Calculations on TbH2Br in R-3m with r2SCAN+rVV10 yield a volume of 15.7 Å^3/atom.

Calculations on the tetragonal In$_{2}$BiSb (101) surface in I$\bar{4}$2d with r2SCAN+rVV10 yield a specific surface energy of 0.58 J/m2.

With r²SCAN, we obtain for monoclinic Fe$_{2}$VSe$_{3}$ in P2$_{1}$/m a largest atomic magnetic moment of 3.08 μ_B and a magnetic polarization J of 0.00 T.

Calculations on rhombohedral ZrSn$_{15}$S$_{32}$ in R$\bar{3}$m with r2SCANh yield a calculated electronic band gap of 1.96 eV.

With r²SCAN, we obtain for cubic Cu$_{32}$N in Pm$\bar{3}$m (non-spin-polarized) a formation energy of 0.06 eV atom⁻¹.

With HSE, we obtain for tetragonal Mg$_{2}$HgZnS$_{4}$ in I$\bar{4}$2m a magnetic moment per atom of 0.00 μ_B/atom.

With r²SCAN, we obtain for tetragonal Mo$_{2}$FeB$_{2}$ in P4/mbm a modulus of elasticity in shear of 188 GPa and a Young's modulus of 463 GPa.

Calculations on the chalcopyrite BeGeAs$_{2}$ (110) surface with RPBE yield a N adsorption energy (RPBE) of 0.61 eV.

Calculations on O at an interstitial site in tetragonal Ag$_{2}$InBSe$_{4}$ in I$\bar{4}$ with r2SCAN, against HSE06's band edges yield an acceptor transition level relative to the valence band maximum of 1.29 eV and an energy separation between the deepest defect level and the nearest band edge of 0.22 eV.

Calculations on a neutral vacancy on the N sublattice in hexagonal V$_{4}$GaAlN$_{2}$ in P$\bar{6}$m2 with r²SCAN yield a change in total cell magnetization due to one vacancy of 0.05 μ_B.

With r²SCAN, we obtain for a neutral S vacancy in Cu2GeTe2S in Imm2 a change in total cell magnetization due to one vacancy of 0.00 μ_B.

With r²SCAN, we obtain for rhombohedral ScGa(BO$_{3}$)$_{2}$ in R$\bar{3}$ an ε$_{s}$ of 11.7.